First-principles data

[r2SCAN with spin–orbit coupling] Cs6HBr2Cl3 (space group C2/m): valence spin splitting = 0.00 meV, valence spin splitting coefficient α = 0.00 eV Å, conduction spin splitting = 0.00 meV, conduction spin splitting coefficient α = 0.00 eV Å
[r2SCAN with spin–orbit coupling] Ag3AlSe3 (space group P21/c): valence spin splitting = 0.00 meV, valence spin splitting coefficient α = 0.00 eV Å, conduction spin splitting = 0.00 meV, conduction spin splitting coefficient α = 0.00 eV Å
[r2SCAN with spin–orbit coupling] Li3VS4 (space group P-43m): valence spin splitting = 0.00 meV, conduction spin splitting = 0.00 meV
[r2SCAN with spin–orbit coupling] RbNaZn2Br6 (space group C2/c): valence spin splitting = 0.00 meV, valence spin splitting coefficient α = 0.00 eV Å, conduction spin splitting = 0.00 meV, conduction spin splitting coefficient α = 0.00 eV Å
[r2SCAN with spin–orbit coupling] C16H12Cl2O4 (space group P-1): valence spin splitting = 0.00 meV, valence spin splitting coefficient α = 0.00 eV Å, conduction spin splitting = 0.00 meV, conduction spin splitting coefficient α = 0.00 eV Å
[r2SCAN with spin–orbit coupling] Sr2ZnGe2OS6 (space group P-421m): valence spin splitting = 0.00 meV, conduction spin splitting = 0.00 meV
[r2SCAN with spin–orbit coupling] Cs2AgMg2F7 (space group I4/mmm): valence spin splitting = 0.00 meV, valence spin splitting coefficient α = 0.00 eV Å, conduction spin splitting = 0.00 meV, conduction spin splitting coefficient α = 0.00 eV Å
[r2SCAN with spin–orbit coupling] PbScInCl6 (space group P312): valence spin splitting = 5 meV, valence spin splitting coefficient α = 0.06 eV Å, conduction spin splitting = 110 meV
[r2SCAN with spin–orbit coupling] Zn3GeTe2F6 (space group C2): valence spin splitting = 7 meV, valence spin splitting coefficient α = 0.30 eV Å, conduction spin splitting = 0.00 meV
[r2SCAN with spin–orbit coupling] Ba3Sc2O6 (space group I4/mmm): valence spin splitting = 0.00 meV, valence spin splitting coefficient α = 0.00 eV Å, conduction spin splitting = 0.00 meV, conduction spin splitting coefficient α = 0.00 eV Å
[r2SCAN with spin–orbit coupling] Ba2SrPbS4 (space group Imma): valence spin splitting = 0.00 meV, valence spin splitting coefficient α = 0.00 eV Å, conduction spin splitting = 0.00 meV, conduction spin splitting coefficient α = 0.00 eV Å
[r2SCAN with spin–orbit coupling] C22H30CdCl2N10O6S2 (space group P-1): valence spin splitting = 0.00 meV, valence spin splitting coefficient α = 0.00 eV Å, conduction spin splitting = 0.00 meV, conduction spin splitting coefficient α = 0.00 eV Å
[r2SCAN with spin–orbit coupling] chloroaniline (space group Pnma): valence spin splitting = 0.00 meV, valence spin splitting coefficient α = 0.00 eV Å, conduction spin splitting = 0.00 meV, conduction spin splitting coefficient α = 0.00 eV Å
[r2SCAN with spin–orbit coupling] Ba2Bi2S5 (space group C2/m): valence spin splitting = 0.00 meV, valence spin splitting coefficient α = 0.00 eV Å, conduction spin splitting = 0.00 meV, conduction spin splitting coefficient α = 0.00 eV Å
[r2SCAN with spin–orbit coupling] NaBi2RhO6 (space group R3): valence spin splitting = 91 meV, conduction spin splitting = 66 meV, conduction spin splitting coefficient α = 0.30 eV Å
[r2SCAN with spin–orbit coupling] Ba2MgSe3 (space group Pnma): valence spin splitting = 0.00 meV, valence spin splitting coefficient α = 0.00 eV Å, conduction spin splitting = 0.00 meV, conduction spin splitting coefficient α = 0.00 eV Å